We ran r2SCAN on Ba2HgCrO6 in P-1 and found that its formation energy is -2.24 eV/atom.